Calculated properties

Crystal & Space group & Case & Theory & Film refractive index at 248 nm & k (film, λ = 248 nm) \\
\hline
SrRuO4 & I41/a & gap: G0W0, wavelength: 248, period: 100, width: 30, height: 150 & r2SCAN with the gap of VASP's G₀W₀@r2SCAN, with independent particles & 2.51 & 1.07 \\
ZrCu$_4$Ag & F$\bar{4}$3m, No. 216 & gap: HSE06, wavelength: 248, period: 100, width: 30, height: 150 & PBEsol, with independent particles & 1.99 & 2.37 \\
Nb$_4$CN$_3$ & R$\bar{3}$m, No. 166 & gap: HSE06, wavelength: 248, period: 100, width: 30, height: 100 & r2SCAN, with independent particles & 2.69 & 1.64 \\
CuCrSnS$_4$ & Imma, No. 74 & gap: HSE06, wavelength: 248, period: 100, width: 30, height: 200 & r2SCAN with the gap of HSE06, with independent particles & 2.68 & 1.41 \\
CuSn$_2$As$_3$ & Cc, No. 9 & gap: HSE06, wavelength: 248, period: 100, width: 30, height: 150 & PBEsol, with independent particles & 1.66 & 2.76 \\
AgHg2AlTe4 & I-42m & gap: own, wavelength: 248, period: 100, width: 30, height: 150 & r2SCAN+rVV10, with independent particles & 2.44 & 1.98 \\
CuNi3O6 & P-1 & gap: HSE06, wavelength: 248, period: 100, width: 30, height: 150 & r2SCAN, with independent particles & 1.59 & 1.51 \\
Ba$_2$NpO$_5$ & C2/c, No. 15 & gap: own, wavelength: 248, period: 100, width: 30, height: 150 & r2SCAN, with independent particles & 2.34 & 0.51 \\